Simulation summary

## Bi24O32(BO4)(BO3) (R3)
r2SCAN results
mass density: 9.05 g/cm^3
formation energy with respect to competing phases: 18 meV per atom
cohesive energy E_c: 4.11 eV atom⁻¹

## Ba4GeO (Cmcm)
r2SCAN results
mass density: 4.24 g/cm^3
formation energy with respect to competing phases: 89 meV per atom
cohesive energy E_c: 3.65 eV atom⁻¹
density of states at the Fermi level: 0.42 per eV per atom

## Zr4Ni5Sn4 (P-43m)
r2SCAN results
mass density: 8.05 g/cm^3
formation energy with respect to competing phases: 59 meV per atom
cohesive energy E_c: 5.18 eV atom⁻¹
density of states at the Fermi level: 0.30 per eV per atom

## zircon-type lanthanum vanadate
r2SCAN results
mass density: 4.63 g/cm^3
formation energy with respect to competing phases: -172 meV per atom
cohesive energy E_c: 6.60 eV atom⁻¹

## Hg3Bi2Sb2 (R-3m)
r²SCAN+D4 results
mass density: 9.83 g/cm^3
density of states at the Fermi level: 0.286 per eV per atom

## Y2Ga2Sb (R-3m)
r2SCAN results
mass density: 5.98 g/cm^3
formation energy with respect to competing phases: 47 meV per atom
cohesive energy E_c: 4.27 eV atom⁻¹
density of states at the Fermi level: 0.35 per eV per atom

## CaYMgTaO6 (Pc)
r2SCAN results
mass density: 6.07 g/cm^3
formation energy with respect to competing phases: -11 meV per atom
cohesive energy E_c: 6.71 eV atom⁻¹

## Cd30SnSe22S10 (Cm)
r²SCAN+rVV10 results
mass density: 5.35 g/cm^3
formation energy with respect to competing phases: 23 meV per atom
cohesive energy E_c: 2.83 eV atom⁻¹

## MgNi8Zn11Ge4 (Imm2)
r²SCAN+rVV10 results
mass density: 8.03 g/cm^3
formation energy with respect to competing phases: 20 meV per atom
cohesive energy E_c: 3.39 eV atom⁻¹
density of states at the Fermi level: 0.32 per eV per atom

## Ta2ReCo (Fm-3m)
r2SCAN results
mass density: 16.25 g/cm^3
formation energy with respect to competing phases: 41 meV per atom
cohesive energy E_c: 7.36 eV atom⁻¹
density of states at the Fermi level: 0.33 per eV per atom

## Cu16Al16Si4O41 (P1)
r²SCAN+U+rVV10 results
mass density: 4.60 g/cm^3
formation energy with respect to competing phases: 49 meV per atom
density of states at the Fermi level: 0.09 per eV per atom

## K4Li25 (I-43m)
r2SCAN results
mass density: 0.68 g/cm^3
formation energy with respect to competing phases: 99 meV per atom
cohesive energy E_c: 1.38 eV atom⁻¹
density of states at the Fermi level: 0.45 per eV per atom

## Mn2Si (Cmcm)
r2SCAN results
mass density: 5.97 g/cm^3
formation energy with respect to competing phases: 43 meV per atom
cohesive energy E_c: 4.01 eV atom⁻¹
density of states at the Fermi level: 0.46 per eV per atom
observed: Mn2Si (phase not stated): density = 6.2 g/cm³ (288 K)

## Hg26SiCS26 (F-43m), spin polarisation off
HSEsol results
mass density: 7.59 g/cm^3

## CsIrPtSiAs (Imm2)
r2SCAN results
mass density: 8.54 g/cm^3
formation energy with respect to competing phases: 133 meV per atom
cohesive energy E_c: 4.75 eV atom⁻¹
density of states at the Fermi level: 0.27 per eV per atom

## AgZnSeBr (Pca21)
r²SCAN+rVV10 results
mass density: 5.40 g/cm^3
formation energy with respect to competing phases: 38 meV per atom
cohesive energy E_c: 2.84 eV atom⁻¹

## Cs2PbS3 (P-1)
r2SCAN results
mass density: 4.13 g/cm^3
cohesive energy E_c: 3.11 eV atom⁻¹

## Sc3Nb2N4S2 (R-3m)
r2SCAN results
mass density: 4.96 g/cm^3
formation energy with respect to competing phases: 102 meV per atom
cohesive energy E_c: 6.33 eV atom⁻¹
density of states at the Fermi level: 0.22 per eV per atom

## Hf2Zr2Tl2C3 (P-3m1)
r2SCAN results
mass density: 10.83 g/cm^3
formation energy with respect to competing phases: 71 meV per atom
cohesive energy E_c: 6.44 eV atom⁻¹
density of states at the Fermi level: 0.49 per eV per atom

## C49-titanium disilicide
r2SCAN results
mass density: 4.07 g/cm^3
formation energy with respect to competing phases: -16 meV per atom
cohesive energy E_c: 5.22 eV atom⁻¹
density of states at the Fermi level: 0.24 per eV per atom
observed: density = 3.9 g/cm³ (C49)

## Cs5Y6CuSe12 (P-62m)
r²SCAN+rVV10 results
mass density: 4.81 g/cm^3
formation energy with respect to competing phases: 35 meV per atom
cohesive energy E_c: 4.69 eV atom⁻¹

## Zr8CoNi3Pd4Sn8 (I-4m2)
r2SCAN results
mass density: 7.98 g/cm^3
formation energy with respect to competing phases: 12 meV per atom
cohesive energy E_c: 5.21 eV atom⁻¹
density of states at the Fermi level: 0.30 per eV per atom

## In12GeSi12Se35 (Cm)
r²SCAN+rVV10 results
mass density: 5.04 g/cm^3
formation energy with respect to competing phases: 36 meV per atom
cohesive energy E_c: 3.70 eV atom⁻¹

## gamma-lithium iron(III) oxide (I41/amd)
r²SCAN+U results
mass density: 4.40 g/cm^3
formation energy with respect to competing phases: -60 meV per atom
observed: LiFeO2 (cubic, Fm-3m): density = 4.368 g/cm³ (single crystal)

## TiFeGe (Pnma), spin polarisation off
r2SCAN results
mass density: 7.13 g/cm^3
cohesive energy E_c: 4.79 eV atom⁻¹
density of states at the Fermi level: 0.141 per eV per atom

## PdBi2 (I4/mmm)
r²SCAN+rVV10 results
mass density: 11.79 g/cm^3
formation energy with respect to competing phases: 49 meV per atom
cohesive energy E_c: 3.35 eV atom⁻¹
density of states at the Fermi level: 0.42 per eV per atom
observed: density = 11.87 g/cm³ (β, X-ray density)

## NiSn3 (Cmce)
r2SCAN results
mass density: 8.09 g/cm^3
formation energy with respect to competing phases: 85 meV per atom
cohesive energy E_c: 3.63 eV atom⁻¹
density of states at the Fermi level: 0.36 per eV per atom

## CdZnTe2 (I-42d)
r2SCAN results
mass density: 5.64 g/cm^3
formation energy with respect to competing phases: 4 meV per atom
cohesive energy E_c: 2.33 eV atom⁻¹

## BaCuInS3 (Cm)
r²SCAN+rVV10 results
mass density: 4.71 g/cm^3
formation energy with respect to competing phases: 73 meV per atom
cohesive energy E_c: 4.23 eV atom⁻¹

## CuAu7(SeO3)8 (P1)
optB86b-vdW results
mass density: 6.63 g/cm^3
formation energy with respect to competing phases: 44 meV per atom

## BaLaPtSi3 (Cmme)
r2SCAN results
mass density: 6.48 g/cm^3
formation energy with respect to competing phases: -5 meV per atom
cohesive energy E_c: 5.21 eV atom⁻¹
density of states at the Fermi level: 0.24 per eV per atom

## Pb8BiNb5Se19 (Amm2), no spin
r²SCAN+rVV10 results
mass density: 7.60 g/cm^3
cohesive energy E_c: 4.20 eV atom⁻¹
density of states at the Fermi level: 0.412 per eV per atom